Task: estimate the r²SCAN result for Mg2La4TlGaN2 (No. 139) (remark: doubtful: the cell and its end members may not have kept one structure).
Answer: energy of mixing ΔE_mix (reference states: MgLa2TlN and MgLa2GaN, both in space group P4/mmm) 4.026 meV per atom